Calculated properties

Task: estimate the hybrid DFT (HSE06) result for the neutral P vacancy (site 3 of 4) in triclinic CrSi4P4 (P1, no. 1) (periodic cell with 36 atoms).
Answer: DOS within ~0.4 eV of EF 0.133 states/eV per atom, spin polarization around the Fermi energy -59.09 %, total spin magnetic moment of the cell 11 μB and largest atomic spin magnetic moment 3.146 μB

Q: What does DFT (LDA) give for cubic ScAgCuAl intermetallic (F-43m, no. 216)?
A: The DOS within ~0.4 eV of EF is 0.411 states/eV per atom.